Calculated properties

Sc4Pd2CuAu [R-3m, rhombohedral], 197Au Mössbauer spectrum by DFT-r2SCAN => quadrupole splitting (Au) -0.17 mm/s, field gradient Vzz (Au) -1.58 ×10²¹ V/m², field gradient's asymmetry (Au) 0.00
Mg3WO6 [R-3], W vacancy, site 3b at 0 0 0.5, in the growth that favours it most by r2SCAN with HSE06 band edges => formation energy with Fermi level at valence band top (charge +4) 2.11 eV, formation energy with Fermi level at valence band top (charge +3) 3.18 eV, formation energy with Fermi level at valence band top (charge +1) 7.30 eV, formation energy with Fermi level at valence band top (charge -1) 11.00 eV, formation energy with Fermi level at valence band top (charge -2) 13.13 eV, formation energy with Fermi level at valence band top (charge -3) 16.40 eV
BaSrLa2Ir [P4/mmm, tetragonal] by DFT-r2SCAN => field gradient Vzz (Ba) 0.17 ×10²¹ V/m², quadrupole coupling size (Ba) 0.958 MHz, highest NQR line (Ba) 0.479 MHz
Cu3PS4 [Pmn21] by GW (G0W0 from r2SCAN) => calculated least direct gap 2.23 eV, quasiparticle weight at valence top 0.72, quasiparticle weight at conduction bottom 0.77, calculated band gap with spin-orbit coupling 2.20 eV, calculated least direct gap with spin-orbit coupling 2.22 eV